Calculated properties

compound  system  theory  remark  result
thermal ALD, film: Mo5Si3, starting surface: Mo5Si3(110), Si-terminated, pulse sequence: MoOCl4, SiH3CH3  doses: 10 Pa for 2 s then 100 Pa for 10 s, with 5 s purges  a mean-field microkinetic model on rev-vdW-DF2 (worse than guessing on published processes)  this model missed its lab check; some by-products' volatility is assumed; saturation is unsure, as dense layers rebuild the surface; no growth of Mo5Si3, with solid C favoured; that may be false, as this functional puts deposition too far uphill  net areal density of Mo atoms added per cycle at 100 °C 0.00 atoms/nm²; net areal density of Si atoms added per cycle at 100 °C 0.00 atoms/nm²; net areal density of Mo atoms added per cycle at 200 °C 0.00 atoms/nm²; net areal density of Si atoms added per cycle at 200 °C 0.00 atoms/nm²; net areal density of Mo atoms added per cycle at 300 °C 0.00 atoms/nm²; net areal density of Si atoms added per cycle at 300 °C 0.00 atoms/nm²
Mo-on-Mo(111) thermal ALD (precursor: Mo(N(CH3)2)4, reactant: NH3)  doses: 10 Pa for 2 s then 100 Pa for 10 s, with 5 s purges  a mean-field microkinetic model on rev-vdW-DF2 (worse than guessing on published processes)  this model missed its lab check; the model has no sink for the precursor's carbon, so any that stays limits growth; saturation is unsure, as dense layers rebuild the surface; no growth of Mo, with solid C favoured; that may be false, as this functional puts deposition too far uphill  net areal density of Mo atoms added per cycle at 100 °C 0.00 atoms/nm²; net areal density of Mo atoms added per cycle at 200 °C 0.00 atoms/nm²; net areal density of Mo atoms added per cycle at 300 °C 0.045 atoms/nm²; net areal density of Mo atoms added per cycle at 400 °C 0.023 atoms/nm²
thermal Mo(N(CH3)2)4/SiH4 ALD process for MoSi2 on the Si-terminated (112) face of tetragonal MoSi2  doses: 10 Pa for 2 s then 100 Pa for 10 s, with 5 s purges  a mean-field microkinetic model on rev-vdW-DF2 (worse than guessing on published processes)  this model missed its lab check; growth from the precursor alone may be false; the model has no sink for the precursor's carbon, so any that stays limits growth; unlimited, CVD-like growth from an endless supply of gas, off the film's composition, with solid MoC favoured  net areal density of Mo atoms added per cycle at 300 °C 160 atoms/nm²; net areal density of Si atoms added per cycle at 300 °C 53 atoms/nm²
thermal atomic layer deposition of Mo2N from MoO2Br2 followed by NH3 on the Mo/N-terminated (001) surface of β-Mo2N  doses: 10 Pa for 2 s then 100 Pa for 10 s, with 5 s purges  a mean-field microkinetic model on optB88-vdW//rev-vdW-DF2 (worse than guessing on published processes)  this model missed its lab check; the model lacks some of a nitride's states, so a lack of growth may be false; saturation is unsure, as dense layers rebuild the surface; no growth of Mo2N; that may be false, as this functional puts deposition too far uphill  net areal density of Mo atoms added per cycle at 100 °C 0.00 atoms/nm²; net areal density of N atoms added per cycle at 100 °C 0.00 atoms/nm²; net areal density of Mo atoms added per cycle at 200 °C 0.00 atoms/nm²; net areal density of N atoms added per cycle at 200 °C 0.00 atoms/nm²; net areal density of Mo atoms added per cycle at 300 °C 0.00 atoms/nm²; net areal density of N atoms added per cycle at 300 °C 0.00 atoms/nm²